Simulation summary

formula, case, theory, remark, C_Q(⁶⁷Zn) [MHz], asymmetry η_Q of the quadrupole coupling tensor
low-density a-InGaZnO4 (ρ = 5.53 g/cm³), "Zn atom (bonded to 4 O; 3.52 Å from the defect) at an O vacancy holding one H (charge +1; as H on metal; the missing O was bonded to 1 In and 2 Ga; nearest metals Ga at 1.7 Å, In at 2.2 Å, Ga at 2.5 Å, Zn at 3.0 Å and Ga at 3.5 Å)", r2SCAN, such values missed their lab check; a learned potential made the glass, -14.9, 0.38